First-principles data

According to r2SCAN+rVV10, Rb2K5O2Br3 [I4/mmm, #139] has a mean Bader basin volume (Rb) of 30.5 Å³, a mean Bader basin volume (K) of 21.6 Å³, a mean Bader basin volume (O) of 20.2 Å³ and a mean Bader basin volume (Br) of 48.2 Å³. At the r2SCAN+U level, Cr4V2O9 (chromium vanadium oxide) [P-3c1, #165] shows a mean Bader basin volume (Cr) of 7.7 Å³, a mean Bader basin volume (V) of 7.8 Å³ and a mean Bader basin volume (O) of 11.3 Å³.